At the r2SCAN meta-GGA level, AuAlO₂ (space group R-3m) shows a density ρ of 9.56 g cm⁻³, a formation energy ΔE_cp relative to the most competing phases of 12 meV atom⁻¹ and an atomization energy per atom of 5.24 eV per atom.

According to r2SCAN meta-GGA, Ba₇VW₈O₃₂ (space group P1) has a density ρ of 6.34 g cm⁻³, a formation energy ΔE_cp relative to the most competing phases of 45 meV atom⁻¹ and an atomization energy per atom of 6.39 eV per atom.